| formula | system | functional | remark | reaction energy for chemisorption from the gas, with reaction at the surface (negative = exothermic) [eV] |
|---|---|---|---|---|
| O3 on am-SiO2 with a surface Si-CH3 concentration of 4.1×10¹⁴ cm⁻² | coverage 0.69 per nm², reacted: split into CH3O (with CH3 from the surface, unbound) and O2 (on C and Si), 1 O-O bond opened | HSE06-D3//r2SCAN+rVV10 | not checked against measurements; one small patch, and a learned potential made the glass; other products may be lower | -5.45 |
| Si(100)-(2×1) with one H on each dimer atom and adsorbed Br2 | coverage 0.85 per nm², reacted: split into 2 × Br (on Si), 1 Br-Br bond opened | HSE06-D3//r2SCAN+rVV10 | not checked against measurements; other products may be lower | -2.97 |